monoclinic Y<sub>4</sub>RuSn in C2/c, #15 / r2SCAN / maximum ρλ over the transport axes 53.5 ×10⁻¹⁶ Ω m² / charge-current spin polarization P<sub>j</sub> -7 %
K3La2NdTe6 in C2/m / r2SCAN+rVV10 shifted to the HSE06 gap / n<sub>∞</sub> 2.46 / ε<sub>∞</sub> 6.06 / n at 589 nm 2.76 / zero-frequency electronic birefringence Δn(0) 0.165 / birefringence Δn at 589 nm 0.283 / threshold energy for direct absorption of 1 per micrometer 2.72 eV
monoclinic Rb<sub>2</sub>AgAmBr<sub>6</sub> in C2/m, #12 / r2SCAN+rVV10 / CBM effective mass 4.00 m_e
CsNaRu2O8 in C2/m / HSE06 / max abs(m) in Ru atomic spheres 0.38 μB / max abs(m) in O atomic spheres 0.11 μB